bare (111)-oriented palladium surface, Xe atom (bonded to Pd of the surface) of reacted XeF2 (split into Xe (on Pd) and 2 × F (on Pd)), θ = 0.95 nm⁻² | r2SCAN ΔSCF on r2SCAN+rVV10 geometries (remark: not checked against measurements; other products may be lower) | work-function-corrected Xe 3d5/2 binding energy shift vs. Xe with 2 bonded F neighbours in XeF₂ vapour (Φ of the adsorbate-free surface added) -4.72 eV | initial-state Xe 3d5/2 binding energy shift (vs. Xe bound to 2 F in gaseous XeF₂, work function of the adsorbate-free surface added) -2.30 eV | final-state (FS) term of the Xe 3d5/2 CLS (ref. Xe bound to 2 F in XeF₂ gas, adsorbate-free surface WF added) -2.42 eV
hydroxylated (0001) slab of hexagonal La₂O₃ (OH coverage: 10.0 nm⁻²), Xe atom (no bond to the surface) of reacted XeF2 (split into Xe (with no bond to the surface) and 2 × F (on La)), θ = 0.83 nm⁻² | PBEsol ΔSCF on r2SCAN+rVV10 geometries (remark: not checked against measurements; one of several forms of this termination; the surface is metastable, as it has a lower form; other products may be lower; a little less sure, as it converged slowly) | Xe 3d5/2 binding energy shift relative to Xe bonded to 2 F in gas-phase XeF₂ -4.86 eV